Computed values

AlSb (F$\bar{4}$3m), substitutional Cd on the Al site at the Al-core 90° Shockley partial, Burgers vector 1/6⟨112⟩, line along ⟨110⟩, glide plane (111), core structure: glide set, with the double-period reconstruction, one defect per 17.5 Å of line by r2SCAN meta-GGA -> nearest-neighbour distance of Cd in the bulk, charge state -1 2.77 Å, Löwdin partial charge of Cd in the bulk for the -1 charge state 1.20 e